First-principles data

Q: What does r²SCAN give for an ordered alloy with Al on 1 of 4 Ga sites in GaN [P63mc] (wurtzite structure, neutral Ga3AlN4 cell of symmetry P3m1, Al fills whole (0001) planes, in shear on (10-10) along [-12-10], other stresses relaxed)?
A: The shear-induced dilatation at 1.4% shear strain is 0.0 %, the shear-induced dilatation at 3.5% shear strain is 0.0 %, the shear-induced dilatation at 7% shear strain is -0.1 %, the shear-induced dilatation at 10.5% shear strain is -0.3 %, the shear-induced dilatation at 14% shear strain is -0.5 % and the shear-induced dilatation at 17.5% shear strain is -0.9 %.

Task: estimate the r²SCAN result for an ordered alloy with Sn substituting for 1 of 8 Si atoms in Si (elemental silicon) [Fd-3m, no. 227] (electrically neutral P-43m cell of Si7Sn, shear loading along [11-2] on (111), fully relaxed apart from the imposed shear).
Answer: shear-induced dilatation at 21% shear strain -1.6 %, shear-induced dilatation at 24.5% shear strain -2.2 %, shear-induced dilatation at 28% shear strain -2.9 %, shear-induced dilatation at 31.5% shear strain -3.7 % and shear-induced dilatation at 35% shear strain -4.7 %

Q: What does r²SCAN give for NiSi (nickel monosilicide) [Pnma, no. 62] (MnP prototype, lattice parameters b < a < c, [010] compression with the remaining stresses relaxed to zero)?
A: The volumetric strain (expansion positive) under 6% compressive strain is -0.5 %.

Task: estimate the r²SCAN result for RuAl (ruthenium monoaluminide) [Pm-3m, no. 221] (under equibiaxial tensile strain in the (100) plane, relaxed along the normal) (remark: run without spin, though a magnetic state lies lower at the highest stress).
Answer: relative volume change at 0.8% biaxial strain 0.9 %, relative volume change at 2% biaxial strain 2.2 %, relative volume change at 4% biaxial strain 4.7 %, relative volume change at 6% biaxial strain 7.4 %, relative volume change at 8% biaxial strain 10.2 % and relative volume change at 10% biaxial strain 13.2 %

Task: estimate the r²SCAN result for Al (aluminium) [Fm-3m, no. 225] ((111)[11-2] shear at a constant hydrostatic pressure of 8 GPa, other stress components relaxed, stress and strain relative to the hydrostatic state) (remark: past the first instability in r2SCAN).
Answer: shear-induced dilatation at 17.5% shear strain 1.1 %, shear-induced dilatation at 21% shear strain 1.4 % and shear-induced dilatation at 24.5% shear strain 1.6 %

Q: What does r²SCAN give for an ordered alloy with Si substituting for 1 of 8 Ge atoms in Ge (germanium) [Fd-3m, no. 227] (electrically neutral P-43m cell of Ge7Si, shear loading along [11-2] on (111), fully relaxed apart from the imposed shear)?
A: The shear-induced dilatation at 35% shear strain is -3.1 %.

Q: What does r²SCAN give for SiC (carborundum) [P6_3mc, no. 186] (4H, (10-11)[-12-10] shear, all other stress components relaxed)?
A: The shear-induced dilatation at 1.4% shear strain is 0.0 %, the shear-induced dilatation at 3.5% shear strain is 0.0 %, the shear-induced dilatation at 7% shear strain is 0.0 %, the shear-induced dilatation at 10.5% shear strain is 0.0 %, the shear-induced dilatation at 14% shear strain is 0.0 % and the shear-induced dilatation at 17.5% shear strain is -0.1 %.

Q: What does r²SCAN give for Ga2O3 (gallium sesquioxide) [C2/m, no. 12] (monoclinic β-gallia structure with a > c > b and β = 104°, tensile loading in the [101] direction, all other stresses zero)?
A: The relative change in volume ΔV/V0 under 1% tensile strain is 0.3 %, the relative change in volume ΔV/V0 under 2.5% tensile strain is 0.8 %, the relative change in volume ΔV/V0 under 5% tensile strain is 1.6 %, the relative change in volume ΔV/V0 under 7.5% tensile strain is 2.5 %, the relative change in volume ΔV/V0 under 8.8% tensile strain is 3.0 % and the relative change in volume ΔV/V0 under 10% tensile strain is 3.7 %.

Q: What does r²SCAN give for Ru (elemental ruthenium) [P6_3/mmc, no. 194] ((0001)[1-100] shear superimposed on a constant hydrostatic tensile stress of 2 GPa, other stress components relaxed, stress and strain relative to the hydrostatic state)?
A: The shear-induced dilatation at 1.4% shear strain is 0.0 %, the shear-induced dilatation at 3.5% shear strain is 0.1 %, the shear-induced dilatation at 7% shear strain is 0.3 %, the shear-induced dilatation at 10.5% shear strain is 0.7 %, the shear-induced dilatation at 12.2% shear strain is 0.8 % and the shear-induced dilatation at 14% shear strain is 1.1 %.

Task: estimate the PBEsol result for Ni (nickel) [Fm-3m, no. 225] (under (111)[11-2] shear, all other stress components relaxed).
Answer: shear-induced dilatation at 1.4% shear strain 0.0 %, shear-induced dilatation at 3.5% shear strain 0.0 %, shear-induced dilatation at 7% shear strain 0.2 %, shear-induced dilatation at 10.5% shear strain 0.3 %, shear-induced dilatation at 12.2% shear strain 0.4 % and shear-induced dilatation at 14% shear strain 0.5 %

Task: estimate the r²SCAN result for TiN (titanium(III) nitride) [Fm-3m, no. 225] (strained along the (110) plane normal, no lateral cell relaxation) (remark: run without spin, though a magnetic state lies lower at the highest stress; past the first instability in r2SCAN).
Answer: relative change in volume ΔV/V0 under 9% tensile strain 9.0 %, relative change in volume ΔV/V0 under 12% tensile strain 12.0 %, relative change in volume ΔV/V0 under 15% tensile strain 15.0 %, relative change in volume ΔV/V0 under 18% tensile strain 18.0 %, relative change in volume ΔV/V0 under 21% tensile strain 21.0 % and relative change in volume ΔV/V0 under 24% tensile strain 24.0 %

Q: What does r²SCAN give for W (wolfram) [Im-3m, no. 229] (strained along the (111) plane normal, no lateral cell relaxation)?
A: The relative change in volume ΔV/V0 under 18% tensile strain is 18.0 %, the relative change in volume ΔV/V0 under 21% tensile strain is 21.0 %, the relative change in volume ΔV/V0 under 24% tensile strain is 24.0 %, the relative change in volume ΔV/V0 under 27% tensile strain is 27.0 %, the relative change in volume ΔV/V0 under 30% tensile strain is 30.0 % and the relative change in volume ΔV/V0 under 33% tensile strain is 33.0 %.